Simulation summary

Compound  Symmetry  System  Method  Remark  Result
HfRhNiZn (100)  I-4m2  t_film = 6.0 Å  AM05  -  density of states within about 0.2 eV of the Fermi level 0.719 states/eV per atom
Ru3Ir (100)  Imm2  t_film = 8.1 Å  LDA  doubtful: it includes the strain energy of another functional's geometry  surface energy 4.27 J/m2
Sn3ZnO4  Amm2  sheet, 1-layer  BEEF-vdW  doubtful  ionization potential 5.13 eV
Sr2MgGa7  P-4m2  -  r²SCAN-L  -  density of states within about 0.4 eV of the Fermi level 0.254 states/eV per atom
TaWV2S8  P-6m2  Cl substituting for S (site 4 of 4), 1 in 24  rVV10  -  substitution energy 0.92 eV
SrPtAl2Si  I4mm  -  PBEsol  -  elastic constant C33 162.1 GPa; elastic constant C44 53.40 GPa; Poisson's ratio (Hill average) 0.276; longitudinal speed of sound in a polycrystal 5.020 km/s; transverse speed of sound in a polycrystal 2.792 km/s; elastic Debye temperature 345.1 K
CaLa2As2  P4/mbm  (100) surface, 8.0 Å film  r2SCAN  -  work function 3.02 eV
In3GaSb2As2  Amm2  -  PET-MAD-S 1.6 (machine-learned potential)  -  shear modulus (Hill average) 16.83 GPa; Young's modulus (Hill average) 45.07 GPa; highest zone-centre vibration of the computed cell 232.4 cm⁻¹; energy of mixing from In3GaAs4 and In3GaSb4 in the Amm2 structure 3.590 meV/atom; Poisson's ratio (Hill average) 0.339; Vickers hardness (empirical estimate) 2.541 GPa
MnRhNiGa (110)  F-43m  t_film = 8.3 Å  r2SCAN  -  magnetic moment 1.19 μB/atom
RhNi3Si2 (010)  Pmc2_1  t_film = 6.9 Å  r2SCAN  -  surface energy 2.27 J/m2
Pt5PdAg2  C2/m  Pd_{Ag}⁰ defect, pure-element reservoirs, 32-atom supercell  PBEsol  -  formation energy -0.15 eV
BaCa7Pb16  Pm  -  HISS  doubtful: the cell and its end members may not have kept one structure  energy of mixing from BaPb2 and CaPb2 in the Pnma structure 14.37 meV/atom